First-principles data

| Crystal | Symmetry | Case | Functional | Remark | Result |
|---|---|---|---|---|---|
| MoSe4Ti | - | free-standing 2D crystal, in the WMoSe4 lattice | DFT-PBEsol | - | N(E) within ~0.2 eV of E_F 0.571 states/eV per atom |
| CuO2Sn | - | free-standing 2D crystal | LDA (VWN) | doubtful | N(E) within ~0.2 eV of E_F 0.261 states/eV per atom |
| CsCl-type RuSi | - | biaxial ε_∥ = -0.8%, (001) plane | AM05+SOC | - | N(E) within ~0.2 eV of E_F 0.111 states/eV per atom; energy relative to the unstrained structure 3.125 meV/atom; avg. in-plane stress (+ = tension) -5.033 GPa |
| β-molybdenum digermanide | - | biaxial ε_∥ = +0.5%, (001) plane | r2SCAN+rVV10 | - | N(E) within ~0.2 eV of E_F 0.174 states/eV per atom; avg. Fermi velocity v_F 4.017 10⁵ m/s |
| BGaNSb | P3m1, #156 | [11-20]–[1-100] shear strain: +3.6% | DFT-PBEsol | - | N(E) within ~0.2 eV of E_F 0.145 states/eV per atom; energy relative to the unstrained structure 4.536 meV/atom; σ_shear 2.500 GPa |
| RhO2 (rhodium dioxide) | I4_1/amd, #141 | - | DFT-PBEsol | - | N(E) within ~0.2 eV of E_F 0.742 states/eV per atom; energy relative to the rutile phase 221.4 meV/atom |
| CuZrO3 (copper zirconate) | R3, #146 | - | DFT-PBEsol | not the ground state | N(E) within ~0.2 eV of E_F 0.881 states/eV per atom; maximum atom-resolved spin moment 0.537 μ_B |
| CoO4Y2 | I4/mmm, #139 | external pressure of 4 GPa | DFT-PBE | - | N(E) within ~0.2 eV of E_F 0.364 states/eV per atom; near-E_F spin polarization -65.77 %; maximum atom-resolved spin moment 1.562 μ_B |
| WReS4 | P-6m2 | on the lattice of WReSe4 | rev-vdW-DF2 | - | N(E) within ~0.2 eV of E_F 0.462 states/eV per atom |
| Li2Pt | P6/mmm, #191 | - | DFT-PBEsol | doubtful | N(E) within ~0.2 eV of E_F 0.235 states/eV per atom |
| AsCNb2 MAX phase | - | biaxial ε_∥ = +2.4%, (0001) plane | r2SCAN+rVV10 | - | N(E) within ~0.2 eV of E_F 0.318 states/eV per atom |
| MoTe2 (molybdenum ditelluride) | - | free-standing 2D crystal, +6% uniaxial strain along the shortest lattice vector, other dimensions fixed | DFT (LDA) | doubtful | N(E) within ~0.2 eV of E_F 0.166 states/eV per atom |
| AuPt | Pm-3m, #221 | - | DFT-PBE | - | N(E) within ~0.2 eV of E_F 0.759 states/eV per atom; avg. Fermi velocity v_F 4.251 10⁵ m/s; isotropic shear modulus μ (Hill approximation) 29.07 GPa; aggregate Young's modulus Y (VRH) 82.89 GPa; relative energy E_rel (reference: P-6m2 structure) 73.61 meV/atom; ν_VRH 0.426 |
| GePb | P6_3mc, #186 | - | DFT-r2SCAN | - | N(E) within ~0.2 eV of E_F 0.099 states/eV per atom; isotropic shear modulus μ (Hill approximation) 23.59 GPa; aggregate Young's modulus Y (VRH) 59.73 GPa; c11 76.09 GPa; c12 27.55 GPa; c13 22.25 GPa |
| CoCuSn2 | P-3m1 | -1.6% biaxial strain in the (11-20) plane | optB86b-vdW | - | N(E) within ~0.2 eV of E_F 0.633 states/eV per atom; avg. Fermi velocity v_F 5.524 10⁵ m/s; energy relative to the unstrained structure 4.535 meV/atom; avg. in-plane stress (+ = tension) -2.525 GPa |
| AuMn4Zn3 | P4/mmm, #123 | under uniaxial strain of +1% in the [100] direction | DFT-PBE | - | N(E) within ~0.2 eV of E_F 0.616 states/eV per atom; near-E_F spin polarization -33.86 %; maximum atom-resolved spin moment 3.630 μ_B; energy relative to the unstrained structure 0.118 meV/atom; axial stress under uniaxial loading (tensile positive) 0.184 GPa |
| ZrTi2PtSi4 | Pm | -1.5% uniaxial strain along [010] | DFT-PBE | - | N(E) within ~0.2 eV of E_F 0.454 states/eV per atom; energy relative to the unstrained structure 1.286 meV/atom; axial stress under uniaxial loading (tensile positive) -1.678 GPa |
| layered perovskite Sr2MoO4 | I4/mmm | - | rev-vdW-DF2 | - | N(E) within ~0.2 eV of E_F 0.350 states/eV per atom |
| TaC | P-6m2 | on the lattice of TaN | WC | - | N(E) within ~0.2 eV of E_F 0.748 states/eV per atom; avg. Fermi velocity v_F 4.041 10⁵ m/s |
| CuFeOSe | P4/nmm, #129 | in the CuFeOS lattice | rev-vdW-DF2 | - | N(E) within ~0.2 eV of E_F 0.886 states/eV per atom; near-E_F spin polarization -9.73 %; maximum atom-resolved spin moment 3.559 μ_B |
| Mg | Im-3m | - | DFT-PBEsol | - | N(E) within ~0.2 eV of E_F 0.423 states/eV per atom; c11 36.60 GPa; c12 37.59 GPa; c44 32.27 GPa |
| CuVSSe | Pmm2 | +0.5% biaxial strain in the (001) plane | DFT-PBEsol | - | N(E) within ~0.2 eV of E_F 0.408 states/eV per atom; avg. Fermi velocity v_F 2.548 10⁵ m/s; near-E_F spin polarization 99.79 %; maximum atom-resolved spin moment 1.821 μ_B; energy relative to the unstrained structure 0.200 meV/atom; avg. in-plane stress (+ = tension) 0.364 GPa |
| PS3Ti | R-3, #148 | - | DFT (LDA) | - | N(E) within ~0.2 eV of E_F 0.597 states/eV per atom; maximum atom-resolved spin moment 0.005 μ_B |
| YbSi | Cmcm | +1.6% uniaxial strain along [100], other dimensions held | DFT-r2SCAN | - | N(E) within ~0.2 eV of E_F 0.312 states/eV per atom; energy relative to the unstrained structure 1.886 meV/atom; axial stress under uniaxial loading (tensile positive) 1.685 GPa |
| Cu3GeO4 | Cm, #8 | external pressure of 3 GPa | DFT (LDA) | - | N(E) within ~0.2 eV of E_F 0.577 states/eV per atom |
| PtSTe | R3m, #160 | - | WC | - | N(E) within ~0.2 eV of E_F 0.613 states/eV per atom; avg. Fermi velocity v_F 3.345 10⁵ m/s |
| LaCu5 | P6/mmm | on the lattice of LaCo5 | DFT-PBE | - | N(E) within ~0.2 eV of E_F 0.620 states/eV per atom |
| CrN4Ti2Zr | P2/m, #10 | - | SCAN | - | N(E) within ~0.2 eV of E_F 0.452 states/eV per atom; near-E_F spin polarization 3.56 %; maximum atom-resolved spin moment 0.544 μ_B |
| C2NbTa | P4/mmm, #123 | external pressure of 5 GPa | DFT-PBE | - | N(E) within ~0.2 eV of E_F 0.331 states/eV per atom; avg. Fermi velocity v_F 8.717 10⁵ m/s |
| CHfNTi3 | Amm2, #38 | - | r2SCAN+rVV10 | - | N(E) within ~0.2 eV of E_F 0.497 states/eV per atom |
| CoAl (cobalt aluminide) | P2_13, #198 | - | PW91 | - | N(E) within ~0.2 eV of E_F 0.740 states/eV per atom |
| MoS4Ta | Cm, #8 | - | rSCAN | - | N(E) within ~0.2 eV of E_F 0.423 states/eV per atom |